DFT results

[r2SCAN-D4//ωB97X-D3(BJ)] gaseous NiCpF, name: (cyclopentadienyl)fluoronickel (remark: not checked against measurements): vertical ionisation energy (VIE) = 8.66 eV, adiabatic ionization potential = 8.36 eV, vertical electron affinity = 0.90 eV, vertical electron detachment energy of the anion = 1.70 eV
[PBE0-D3(BJ)//ωB97X-D3(BJ)] gaseous Zr(OtBu)4, name: tetrakis(tert-butoxo)zirconium (remark: not checked against measurements): vertical ionisation energy (VIE) = 8.59 eV, adiabatic ionization potential = 8.31 eV
[CCSD(T)//ωB97X-D3(BJ)] gaseous NHF, name: fluorohydridonitrogen (remark: not checked against measurements; spin-contaminated): vertical ionisation energy (VIE) = 12.04 eV
[PBE0-D3(BJ)//ωB97X-D3(BJ)] gaseous MnOCl, name: chlorooxomanganese (remark: not checked against measurements): vertical ionisation energy (VIE) = 10.33 eV, vertical electron affinity = 2.41 eV, EA_adiab = 2.57 eV, vertical electron detachment energy of the anion = 2.74 eV
[CCSD(T)//ωB97X-D3(BJ)] gaseous GaEtCl, name: chloro(ethyl)gallium (remark: not checked against measurements): vertical ionisation energy (VIE) = 7.85 eV, adiabatic ionization potential = 6.88 eV, vertical electron affinity = 1.42 eV, EA_adiab = 1.91 eV, vertical electron detachment energy of the anion = 2.27 eV
[r2SCAN-D4//ωB97X-D3(BJ)] gaseous BCl2(NMe2), name: dichloro(dimethylamino)borane (remark: this method's mean absolute error is over its lab check's limit): vertical ionisation energy (VIE) = 9.24 eV
[CCSD(T)//ωB97X-D3(BJ)] gaseous Co(CO)(NO)(PH3), name: carbonyl(nitrosyl)(phosphine)cobalt (remark: not checked against measurements; not a one-electron transition, so may not be a spectrum's first strong band): vertical ionisation energy (VIE) = 7.21 eV
[r2SCAN-D4//ωB97X-D3(BJ)] gaseous GeH(OMe)2, name: hydridodimethoxogermanium (remark: not checked against measurements): vertical ionisation energy (VIE) = 8.03 eV, adiabatic ionization potential = 7.14 eV, vertical electron affinity = 1.06 eV, EA_adiab = 2.00 eV, vertical electron detachment energy of the anion = 2.59 eV
[r2SCAN-D4//ωB97X-D3(BJ)] gaseous TeO2Br2, name: dibromodioxotellurium (remark: not checked against measurements): vertical ionisation energy (VIE) = 10.92 eV, adiabatic ionization potential = 10.58 eV, vertical electron affinity = 2.54 eV, EA_adiab = 3.88 eV, vertical electron detachment energy of the anion = 4.43 eV
[ωB97M-V//ωB97X-D3(BJ)] gaseous IrI(CO)2, name: dicarbonyliodoiridium (remark: not checked against measurements): vertical ionisation energy (VIE) = 9.18 eV, adiabatic ionization potential = 8.87 eV, EA_adiab = 2.24 eV
[B2GP-PLYP-D3(BJ)//ωB97X-D3(BJ)] gaseous MnI(CO)3, name: tricarbonyliodomanganese (remark: not checked against measurements; the double hybrid and the other functionals disagree; a ground state's spin is unsure): vertical ionisation energy (VIE) = 9.62 eV
[r2SCAN-D4//ωB97X-D3(BJ)] gaseous Cr(CO)2, name: dicarbonylchromium: vertical ionisation energy (VIE) = 6.39 eV, adiabatic ionization potential = 6.19 eV
[r2SCAN-D4//ωB97X-D3(BJ)] gaseous Ta(CF3)F4, name: tetrafluoro(trifluoromethyl)tantalum (remark: not checked against measurements): vertical ionisation energy (VIE) = 11.58 eV, adiabatic ionization potential = 9.63 eV, vertical electron affinity = 0.56 eV, EA_adiab = 1.63 eV, vertical electron detachment energy of the anion = 2.93 eV
[PBE0-D3(BJ)//ωB97X-D3(BJ)] gaseous SnCl(NMe2), name: chloro(dimethylamido)tin (remark: not checked against measurements): vertical ionisation energy (VIE) = 8.32 eV, vertical electron affinity = 0.56 eV, EA_adiab = 0.87 eV, vertical electron detachment energy of the anion = 1.49 eV
[ωB97M-V//ωB97X-D3(BJ)] gaseous Te(vinyl), name: vinyltellurium (remark: not checked against measurements): vertical ionisation energy (VIE) = 8.29 eV, adiabatic ionization potential = 8.27 eV, vertical electron affinity = 1.82 eV, EA_adiab = 1.89 eV, vertical electron detachment energy of the anion = 1.88 eV
[PBE0-D3(BJ)//ωB97X-D3(BJ)] gaseous SnMeI, name: iodo(methyl)tin (remark: not checked against measurements): vertical ionisation energy (VIE) = 8.31 eV, adiabatic ionization potential = 8.14 eV, EA_adiab = 1.40 eV
[B2GP-PLYP-D3(BJ)//ωB97X-D3(BJ)] gaseous GeMe2(tBu), name: (tert-butyl)dimethylgermanium (remark: not checked against measurements): vertical ionisation energy (VIE) = 7.02 eV, adiabatic ionization potential = 6.10 eV, vertical electron affinity = 0.59 eV, EA_adiab = 1.27 eV, vertical electron detachment energy of the anion = 1.77 eV
[B2GP-PLYP-D3(BJ)//ωB97X-D3(BJ)] gaseous CH3OO, name: methylperoxyl radical (remark: not checked against measurements): vertical ionisation energy (VIE) = 10.55 eV, vertical electron affinity = 0.54 eV, vertical electron detachment energy of the anion = 1.47 eV
[PBE0-D3(BJ)//ωB97X-D3(BJ)] gaseous RhCp(SMe2), name: (cyclopentadienyl)(dimethyl sulfide)rhodium (remark: not checked against measurements; a ground state's spin is unsure): vertical ionisation energy (VIE) = 6.01 eV, adiabatic ionization potential = 5.75 eV, vertical electron affinity = 0.19 eV, EA_adiab = 0.63 eV
[B2GP-PLYP-D3(BJ)//ωB97X-D3(BJ)] gaseous Mo(PhEt), name: (ethylbenzene)molybdenum (remark: not checked against measurements): vertical ionisation energy (VIE) = 5.81 eV, adiabatic ionization potential = 5.79 eV, vertical electron affinity = 0.52 eV, EA_adiab = 0.60 eV, vertical electron detachment energy of the anion = 0.55 eV
[PBE0-D3(BJ)//ωB97X-D3(BJ)] gaseous Bi(NH2)3, name: triamidobismuth (remark: not checked against measurements): vertical ionisation energy (VIE) = 8.20 eV, adiabatic ionization potential = 7.95 eV
[B2GP-PLYP-D3(BJ)//ωB97X-D3(BJ)] gaseous BCl2(NH2), name: aminodichloroborane: vertical ionisation energy (VIE) = 10.99 eV
[B2GP-PLYP-D3(BJ)//ωB97X-D3(BJ)] gaseous ZrCp(NMe2)2, name: (cyclopentadienyl)bis(dimethylamido)zirconium (remark: not checked against measurements): vertical ionisation energy (VIE) = 5.29 eV, adiabatic ionization potential = 5.14 eV
[PBE0-D3(BJ)//ωB97X-D3(BJ)] gaseous SnH2(CF3), name: dihydrido(trifluoromethyl)tin (remark: not checked against measurements): vertical ionisation energy (VIE) = 8.92 eV, adiabatic ionization potential = 7.99 eV, vertical electron affinity = 1.85 eV, EA_adiab = 2.52 eV, vertical electron detachment energy of the anion = 3.05 eV
[CCSD(T)//ωB97X-D3(BJ)] gaseous W(CO)2, name: dicarbonyltungsten (remark: not checked against measurements): vertical ionisation energy (VIE) = 7.58 eV, vertical electron affinity = 1.72 eV, EA_adiab = 1.79 eV, vertical electron detachment energy of the anion = 1.79 eV
[B2GP-PLYP-D3(BJ)//ωB97X-D3(BJ)] gaseous AlH3(C2H4), name: (ethylene)trihydridoaluminium (remark: not checked against measurements): vertical ionisation energy (VIE) = 10.44 eV, adiabatic IP (cation undergoes rearrangement) = 7.61 eV, EA_adiab = 0.68 eV, vertical electron detachment energy of the anion = 2.01 eV
[ωB97M-V//ωB97X-D3(BJ)] gaseous HfF4(NCMe), name: (acetonitrile)tetrafluorohafnium (remark: not checked against measurements; probably too low, as the hole spreads too widely): vertical ionisation energy (VIE) = 13.33 eV
[ωB97M-V//ωB97X-D3(BJ)] gaseous Ir(MeCp)(C2H4), name: (ethylene)(methylcyclopentadienyl)iridium (remark: not checked against measurements): vertical ionisation energy (VIE) = 7.02 eV, adiabatic ionization potential = 6.68 eV, vertical electron affinity = 0.47 eV, EA_adiab = 0.82 eV, vertical electron detachment energy of the anion = 1.04 eV
[r2SCAN-D4//ωB97X-D3(BJ)] gaseous Zr(OiPr)4, name: tetraisopropoxozirconium (remark: not checked against measurements): vertical ionisation energy (VIE) = 8.20 eV, adiabatic ionization potential = 8.25 eV
[B2GP-PLYP-D3(BJ)//ωB97X-D3(BJ)] gaseous GaCl2(NMe2), name: dichloro(dimethylamido)gallium: vertical ionisation energy (VIE) = 8.83 eV
[B2GP-PLYP-D3(BJ)//ωB97X-D3(BJ)] gaseous BH2(AsH3), name: (arsine)dihydridoboron (remark: not checked against measurements; the neutral has a lower form): vertical ionisation energy (VIE) = 6.62 eV, adiabatic ionization potential = 6.42 eV, adiabatic electron affinity EA_ad (anion undergoes rearrangement) = 3.42 eV
[r2SCAN-D4//ωB97X-D3(BJ)] gaseous Ir(allyl)(CO)2, name: (allyl)dicarbonyliridium (remark: not checked against measurements): vertical ionisation energy (VIE) = 8.22 eV, adiabatic ionization potential = 8.17 eV, vertical electron affinity = 0.45 eV, EA_adiab = 0.80 eV, vertical electron detachment energy of the anion = 0.98 eV